DFT results

PET-OMat-S (machine-learned potential) run on ordered InP₀.₅As₀.₅ in No. 115, +2.25% biaxial strain in the (001) plane, other dimensions held finished: total energy per atom referenced to zero strain = 9.819 meV/atom, mean biaxial stress (tension positive) = 2.362 GPa
PBE+D3(BJ) run on W3S5Se in Cm, +2% biaxial strain in the (001) plane finished: total energy per atom referenced to zero strain = 12.23 meV/atom, mean biaxial stress (tension positive) = 5.336 GPa